Calculated properties

Task: estimate the r2SCAN+rVV10 result for Ba2AuP (space group Cmcm).
Answer: lattice thermal conductivity in its best direction at 300 K by the Boltzmann equation in r2SCAN 0.78 W/(m K)

Q: What does r2SCAN give for monoclinic CsRbMgGeTe₄ (space group C2, no. 5)?
A: The electronic permittivity by r2SCAN is 5.13.

Task: estimate the r2SCAN result for hexagonal MoTc₂C₂ (space group P6̄m2, no. 187).
Answer: depth of absorption at 30.4 nm by TDDFT 15.7 nm, depth of absorption at 58.4 nm by TDDFT 4.7 nm, reflectance at 30.4 nm by TDDFT 0.62 % and reflectance at 58.4 nm by TDDFT 34.8 %

Task: estimate the HSE06 result for orthorhombic IrP₂ (space group Pbca, no. 61).
Answer: calculated least direct gap 1.64 eV

Q: What does PBEsol give for a (022̄1) slab of rhombohedral Y₄NiRh₂Pd (space group R3̄m, no. 166) (treated as non-magnetic)?
A: The surface energy is 1.4 J/m2.

Q: What does r2SCAN+U give for tetragonal Ag₂CuO₄ (space group I4₁/a, no. 88)?
A: The density is 5.73 g/cm³ and the energy above competing phases is 96 meV/atom.

Q: What does BSE on r2SCAN give for triclinic Ga₂OF₄ (space group P1̄, no. 2)?
A: The linear dichroism of the O K edge is 3.02 Mb and the depth of the O K edge's first peak under the conduction band by the Bethe-Salpeter equation is -0.3 eV.

Q: What does r2SCAN+rVV10 give for a (211) slab of tetragonal BaSnO₂S (space group P4/mmm, no. 123) (remark: perhaps lowered by a distortion)?
A: The surface energy is 0.5 J/m2.

Task: estimate the r2SCAN result for monoclinic GdSiBO₅ (space group P2₁/c, no. 14) (temperature: 300).
Answer: share of the heat-carrying phonons' scattering that is by four-phonon collisions at 300 K by the Boltzmann equation in r2SCAN 2.6 % and free path beyond which half of the heat is carried at 300 K by the Boltzmann equation in r2SCAN 90.8 nm

Task: estimate the a learned potential, harmonic, on a structure that the potential relaxed and DFT didn't result for monoclinic AgCdBeInTe₄ (space group Pc, no. 7).
Answer: lowest optical phonon at Γ (negative if imaginary) by a learned potential 29 cm⁻¹, highest phonon at Γ without the LO shift by a learned potential 468 cm⁻¹, lowest phonon among the waves that double the cell (negative if imaginary) by a learned potential 25 cm⁻¹, most imaginary phonon (negative, or 0 if there is none) by a learned potential 0 cm⁻¹, top of the phonon spectrum by a learned potential 476 cm⁻¹ and mean phonon frequency by a learned potential 148 cm⁻¹

Q: What does r2SCAN+rVV10 give for the (031) surface of Ag3SnGe3SiP6 (space group Cm)?
A: The surface energy is 1.0 J/m2.

Q: What does Boltzmann equation in the hybrid HSE06 give for hexagonal CrN₂ (space group P6₃/mmc, no. 194) (temperature: 300)?
A: The mean lattice thermal conductivity at 300 K by the Boltzmann equation in HSE06 is 211.51 W/(m K), the lattice thermal conductivity in its worst direction at 300 K by the Boltzmann equation in HSE06 is 196.47 W/(m K), the ratio of the best direction's lattice thermal conductivity to the worst's at 300 K by the Boltzmann equation in HSE06 is 1.23 and the mean width of the phonons, as a share of their frequency, at 300 K by the Boltzmann equation in HSE06 is 0.17 %.

Q: What does LDA give for Hf2RhIr (space group Cmcm)?
A: The net moment is 0.0 μB/atom.

Task: estimate the r2SCAN result for a (112̄0) slab of rhombohedral Rb₄Hf₄Ge₃O₁₆ (space group R3m, no. 160).
Answer: surface energy 1.0 J/m2

Q: What does r2SCAN give for orthorhombic HfSn₃O₈ (space group Pmmm, no. 47)?
A: The net moment is 0.0 μB/atom.

Q: What does the bands' velocities (r2SCAN, with PBEsol's spin-orbit correction) give for tetragonal TaNbGeSi₃ (space group P4mm, no. 99) (spin-orbit: if heavy)?
A: The plasma energy in r2SCAN, with any correction for spin-orbit coupling is 5.46 eV.

Task: estimate the r2SCAN result for orthorhombic Na₃OI (space group Pnma, no. 62).
Answer: energy of formation -1.3 eV/atom

Task: estimate the r2SCAN+U result for monoclinic CuZnF₄ (space group C2/m, no. 12).
Answer: density 4.95 g/cm³ and energy above competing phases 5 meV/atom

Task: estimate the Boltzmann equation in r2SCAN, with Si's mass set to 72.6 result for β-cristobalite SiO₂ (space group I4̄2d, no. 122) (temperature: 300, mass of: Si, mass: 72.6).
Answer: mean lattice thermal conductivity at 300 K by the Boltzmann equation in r2SCAN, with one element's mass changed 9.53 W/(m K), lattice thermal conductivity in its best direction at 300 K by the Boltzmann equation in r2SCAN, with one element's mass changed 10.12 W/(m K), lattice thermal conductivity in its worst direction at 300 K by the Boltzmann equation in r2SCAN, with one element's mass changed 8.34 W/(m K), ratio of the best direction's lattice thermal conductivity to the worst's at 300 K by the Boltzmann equation in r2SCAN, with one element's mass changed 1.21, mean lattice thermal conductivity with one isotope of each element at 300 K by the Boltzmann equation in r2SCAN, with one element's mass changed 9.55 W/(m K) and mean width of the phonons, as a share of their frequency, at 300 K by the Boltzmann equation in r2SCAN, with one element's mass changed 2.86 %

Task: estimate the r2SCAN, of the electrons alone, at long wavelengths result for monoclinic MgGa₁₁Nb₃O₂₄ (space group Cm, no. 8).
Answer: refractive index 2.070 and birefringence 0.342

Q: What does PBEsol give for Zr7MnCo12CuSn7 (space group F-43m) (remark: the magnetic order is undecided)?
A: The largest atomic moment is 2.66 μB, the magnetisation is 0.11 T, the size of the spin polarisation at Fermi level is 96 % and the lead of parallel spins over the best other order is -4 meV per magnetic atom.

Q: What does PBEsol give for trigonal Li₅Ga₂Al₂ (space group P3̄m1, no. 164)?
A: The energy of formation is -0.3 eV/atom.

Task: estimate the r2SCAN+rVV10 result for a (100) slab of orthorhombic AlGe₃Sb (space group Pnma, no. 62).
Answer: ionization energy 4.5 eV

Q: What does r2SCAN give for cubic TiRhBi (space group F4̄3m, no. 216)?
A: The energy of formation is -0.6 eV/atom.

Task: estimate the Boltzmann equation in PET-MAD, on a structure that the potential relaxed and DFT didn't result for orthorhombic LiLuMg₄S₆ (space group Fddd, no. 70) (temperature: 300).
Answer: share of the heat-carrying phonons' scattering that is by four-phonon collisions at 300 K by the Boltzmann equation in a learned potential 8.0 %, free path beyond which half of the heat is carried at 300 K by the Boltzmann equation in a learned potential 95.6 nm, lattice thermal conductivity along a at 300 K by the Boltzmann equation in a learned potential 4.03 W/(m K), lattice thermal conductivity along b at 300 K by the Boltzmann equation in a learned potential 3.42 W/(m K) and lattice thermal conductivity along c at 300 K by the Boltzmann equation in a learned potential 4.03 W/(m K)

Q: What does r2SCAN give for the (121) surface of brookite TiO2 (space group Pbca)?
A: The surface energy is 1.0 J/m2.
Experimentally, TiO2 (brookite, Pbca) has a mean surface energy of 1 J/m² (calorimetry).

Q: What does a thermal average over PBEsol's bands (fitted to HSE06's, with spin-orbit coupling) give for wurtzite BeTe (space group P63mc) (carriers: electrons)?
A: The electrons' conductivity mass on HSE06's bands is 0.367 mₑ.

Task: estimate the r2SCAN+U result for tetragonal TlPb₂Mg₂V₃O₁₂ (space group I4₁/acd, no. 142) (temperature: 300).
Answer: lattice thermal conductivity along c at 300 K by the Boltzmann equation in r2SCAN+U 0.76 W/(m K)

Q: What does r2SCAN give for a (010) slab of monoclinic HfZrCu₂ (space group Cm, no. 8)?
A: The surface energy is 2.0 J/m2.

Task: estimate the r2SCAN result for tetragonal Sc₄O₅F₂ (space group I4cm, no. 108).
Answer: volume 12 Å³/atom

Task: estimate the r2SCAN result for a (112) slab of tetragonal Co₂OsSi₄ (space group I4₁/a, no. 88) (treated as non-magnetic).
Answer: surface energy 2.0 J/m2

Q: What does r2SCAN+rVV10 give for hexagonal CsScO(CO₃) (space group P6̄2m, no. 189)?
A: The volume is 15 Å³/atom.